Computed values

Si(100)-(2×1), with one H on each dimer atom, etch step (*Si)2(*SiH)SiF + HF(g) → (*Si)2SiF2 + *SiH2 (HF breaking the Si-Si dimer bond; doped with P; P in place of a subsurface Si, two bonds from the site), 1.18 nm² cell by rev-vdW-DF2//r2SCAN+rVV10 (remark: not checked against measurements; a state is metallic, and so sensitive to the k-mesh) => adsorption energy before reaction (negative if bound) -0.35 eV
a-SiO2 surface, OH coverage 4.1 nm⁻², reaction O-H* + SiMe3(OMe) → O-SiMe3* + MeOH (first ligand exchange), 1.45 nm² slab cell by ωB97M-V//r2SCAN+rVV10 (remark: not checked against measurements; one patch of a glass that a learned potential made) => adsorption energy before reaction (negative if bound) -1.09 eV, reaction energy (from the separated reactants to the separated products) -0.50 eV, reaction energy (from the separated reactants to the adsorbed products, before desorption) -0.88 eV, desorption energy of the gaseous product 0.38 eV